{"formula": "K2RbFrCl4", "sg": "P2/m", "xc": "SCAN+rVV10", "median optical transition energy [eV]": 11.10}
{"formula": "Nb2Mg3O8", "sg": "C2/m", "case": "-3% uniaxial strain along [100]", "xc": "TASK", "median optical transition energy [eV]": 9.632}
{"formula": "HfOI2", "sg": "R3m", "xc": "r2SCAN+D3(BJ)", "median optical transition energy [eV]": 5.389}
{"formula": "Mg2AsN3", "sg": "Cmc21", "case": "+2.25% shear strain between [100] and [001]", "xc": "HSE06+BSE", "median optical transition energy [eV]": 7.799}
{"formula": "ordered In0.5Ga0.375Al0.125Sb", "sg": "P-4m2", "xc": "r2SCAN meta-GGA", "median optical transition energy [eV]": 3.296}
{"formula": "Li2BaSiO4", "sg": "I-42m", "case": "-2% biaxial strain in the (100) plane", "xc": "GGA-PBEsol", "median optical transition energy [eV]": 10.49, "E_strained − E_unstrained [meV atom⁻¹]": 4.853, "average in-plane stress (σxx + σyy)/2 (tensile > 0) [GPa]": -3.067}
{"formula": "TaAlCa2O6", "sg": "Fm-3m", "case": "on the lattice of Sr2AlTaO6", "xc": "r2SCAN meta-GGA", "median optical transition energy [eV]": 8.413}
{"formula": "germanium(IV) fluoride", "sg": "I-43m", "case": "at 1 GPa", "xc": "AK13", "median optical transition energy [eV]": 15.40}
{"formula": "thortveitite-type scandium pyrogermanate", "case": "at 12 GPa", "xc": "BEEF-vdW", "median optical transition energy [eV]": 8.738}
{"formula": "ordered Mg0.5Zn0.5GaAlO4", "sg": "Imm2", "case": "-1.5% biaxial strain in the (001) plane", "xc": "GGA-PBEsol", "median optical transition energy [eV]": 10.72, "E_strained − E_unstrained [meV atom⁻¹]": 3.788, "average in-plane stress (σxx + σyy)/2 (tensile > 0) [GPa]": -3.807}
{"formula": "PtC2O4", "sg": "P21/c", "xc": "rev-vdW-DF2", "median optical transition energy [eV]": 5.771}
{"formula": "AgBGeO4", "sg": "I-4", "xc": "vdW-DF2", "median optical transition energy [eV]": 8.529}